{"formula": "near-interface V_N in a SiO2/Si3N4 stack", "case": "d_int = 1.1 Å (in a-SiO2, from interface #1)", "xc": "HSE06", "remark": "one site in one model; shallow levels aren't counted; the defect moves or rebonds away from this site; probably a metastable form", "preferred charge state for a Fermi level at the valence band top of amorphous Si3N4 [e]": 1, "q(E_F = E_CBM), a-Si3N4 [e]": -1}